Calculated properties

crystal & case & functional & result \\
\hline
bixbyite indium sesquioxide & F interstitial & DD-RSH-CAM & distance from the F atom to its nearest neighbour, In (charge +1) 2.24 Å; distance from the F atom to its nearest neighbour, In (charge 0) 2.12 Å; distance from the F atom to its nearest neighbour, In (charge -1) 2.22 Å \\
zinc blende indium(III) phosphide & F-on-P substitution & r2SCAN+rVV10 & distance from the F atom to its nearest neighbour, In (charge 0) 2.23 Å; displacement of the F atom from the lattice site (charge 0) 1.06 Å \\
w-indium(III) nitride & F-on-N substitution & DD-RSH-CAM & distance from the F atom to its nearest neighbour, In (charge +2) 2.39 Å; displacement of the F atom from the lattice site (charge +2) 0.01 Å \\